First-principles data

[r2SCAN meta-GGA] cubic K3MoTe4 [#217]: net magnetic moment = 0.12 μB per atom